First-principles data

We ran PET-MAD-S 1.6 (machine-learned potential) on tetragonal TiAuGeSi (P4/nmm) and found that its maximum zone-centre vibrational frequency of the computational cell is 284.8 cm⁻¹.

We ran PET-OMAD-S (machine-learned potential) on orthorhombic YPtGe2 (Cmcm) and found that its maximum zone-centre vibrational frequency of the computational cell is 268.6 cm⁻¹.

We ran hybrid DFT (HSE06) on Ca3MgC (Pm-3m) and found that its maximum zone-centre vibrational frequency of the computational cell is 287.2 cm⁻¹, its Poisson's ratio (Voigt–Reuss–Hill average) is 0.303, its polycrystalline longitudinal sound velocity is 5.708 km s⁻¹, its vt (polycrystal) is 3.033 km s⁻¹ and its elastic-constant Debye temperature TD is 333.3 K.

When orthorhombic ZrCrV4C2 (Amm2) (superlattice with 1/1 periodicity) is calculated with SevenNet-0 (machine-learned potential) (remark: doubtful: it relaxed to a cell whose proportions differ from the given one's by over 8%), the maximum zone-centre vibrational frequency of the computational cell is 560.2 cm⁻¹.